When Si(NCO)4 adsorbed on a full inhibitor layer of (dimethylamino)trimethylsilane (bound by SiMe3(NMe2) + H* → SiC3H9* + C2H7N; 0.7 per nm²) on methyl-terminated amorphous SiO2 with residual OH (2.8 Si-CH3 and 1.4 OH per nm²), a model of SiOCH (lateral cell area 1.45 nm², under 10 Pa of gas) is calculated with transition-state theory on HSE06-D3(BJ)//r2SCAN+rVV10 (remark: not checked against measurements; one patch of a glass that a learned potential made; the slab may have a lower form; with estimated vibrations), the log10 of the equilibrium fractional coverage by the intact molecule, ignoring reactions (250 °C) is -6.5.

When trichloro(propyl)silane adsorbed on amorphous HfO2 with 6.7 OH per nm² (1.19 nm² cell, gas at 10 Pa) is calculated with transition-state theory on rev-vdW-DF2//r2SCAN+rVV10 (remark: not checked against measurements; includes a rearrangement of the surface; one patch of a glass that a learned potential made), the log10 of the equilibrium fractional coverage by the intact molecule, ignoring reactions (250 °C) is -8.9.

When H2O adsorbed on a full inhibitor layer of 1,2,4-triazole (bound by triazole → C2H2N3* + ½ H2; 5.4 per nm²) on Cu (111), bare (lateral cell area 1.48 nm², under 10 Pa of gas) is calculated with transition-state theory on r2SCAN+rVV10 (remark: this method missed its lab check on layers' densities and losses; includes a rearrangement of the surface), the log10 of the equilibrium fractional coverage by the intact molecule, ignoring reactions (250 °C) is -9.1.

We ran transition-state theory on r2SCAN+rVV10 on tricarbonyl(trimethylenemethane)ruthenium adsorbed on a full inhibitor layer of diethyl disulfide (bound by Et2S2 → 2 C2H5S*; 2.5 per nm²) on Ru (0001), bare (lateral cell area 1.57 nm², under 10 Pa of gas) (remark: not checked against measurements; with estimated vibrations) and found that its log10 of the equilibrium fractional coverage by the intact molecule, ignoring reactions (250 °C) is -10.5.

When tetrakis(dimethylamido)hafnium adsorbed on a full inhibitor layer of (dimethylamino)trimethylsilane (bound by SiMe3(NMe2) + H* → SiC3H9* + C2H7N; 2.3 per nm²), less one molecule per cell, on hydroxylated rutile SnO2(110) (4.7 terminal and 4.7 bridging OH per nm²) (lateral cell area 1.29 nm², under 10 Pa of gas) is calculated with transition-state theory on optB88-vdW//r2SCAN+rVV10 (remark: not checked against measurements; sensitive to the slab's thickness; with estimated vibrations), the log10 of the equilibrium fractional coverage by the intact molecule, ignoring reactions (250 °C) is -2.3.

When Mo(CO)6 adsorbed on a full inhibitor layer of octylphosphonic acid (bound by OctPO3H2 → PC8H18O3* + ½ H2; 5.0 per nm²) on clean TiN(100) (lateral cell area 1.78 nm², under 10 Pa of gas) is calculated with transition-state theory on rev-vdW-DF2//r2SCAN+rVV10 (remark: not checked against measurements; its electronic state is in doubt; with estimated vibrations), the log10 of the equilibrium fractional coverage by the intact molecule, ignoring reactions (250 °C) is -10.3.

We ran transition-state theory on optB88-vdW//r2SCAN+rVV10 on (cyclopentadienyl)tris(dimethylamido)hafnium adsorbed on β-Si3N4(0001) with 6.0 Si-H/nm² and 6.0 NH/nm² (lateral cell area 1.50 nm², under 10 Pa of gas) (remark: not checked against measurements) and found that its log10 of the equilibrium fractional coverage by the intact molecule, ignoring reactions (250 °C) is -6.7.

We ran transition-state theory on HSE06-D3(BJ)//r2SCAN+rVV10 on bis(ethylcyclopentadienyl)ruthenium adsorbed on a full inhibitor layer of butanethiol (bound by BuSH + OH* → C4H9S* + H2O; 5.5 per nm²) on hydroxylated wurtzite ZnO(0001), with 5.6 bridging OH per nm² (1.44 nm² cell, gas at 10 Pa) (remark: not checked against measurements; the polar slab has an unscreened field; with estimated vibrations) and found that its log10 of the equilibrium fractional coverage by the intact molecule, ignoring reactions (250 °C) is -10.5.